Simulation summary

## CrCsP2Se4S3 (C2)
r2SCAN+rVV10 results
hole effective mass at 4° from the a* axis: 2.3 m₀
effective mass of holes at 4° to the c-axis: 9.1 m₀
b-axis hole effective mass: 23 m₀

## Pt2ScSi (Cmcm)
r2SCAN results
ΔEf: -1.2 eV atom⁻¹

## PdCa2Ge (Amm2)
r2SCAN results
Im ε_inter at ħω = 0.5 eV: 7.5
Im ε_inter at ħω = 0.75 eV: 6.1
Im ε_inter at ħω = 1 eV: 8.3
Im ε_inter at ħω = 1.25 eV: 9.8
Im ε_inter at ħω = 1.5 eV: 17
Im ε_inter at ħω = 2 eV: 15

## layered NbLiO2
HSE06 results
theoretical min. direct gap: 2.41 eV
bandgap calculated with spin–orbit coupling (SOC): 2.36 eV